Compound & Symmetry & System & Theory & Result \\
\hline
hexagonal GaMg$_{2}$ & P6$_{3}$/mmc & In-for-Mg substitution (InMg), substituted fraction x = 1/36 & MS0 & density of states within about 0.4 eV of the Fermi energy 0.367 states/eV per atom \\
monoclinic Au$_{2}$Cd$_{2}$TiZr$_{3}$ & P2$_{1}$/m & - & PBEsol & density of states within about 0.4 eV of the Fermi energy 0.693 states/eV per atom; formation energy referenced to the P21/m phases of Ti$_{2}$CdAu and Zr$_{2}$CdAu 5.680 meV per atom \\